PBEsol predicts that Ta4WCr3N4 (Amm2) (remark: without LO-TO splitting) has a highest-frequency Γ mode without LO–TO splitting of 640 1/cm.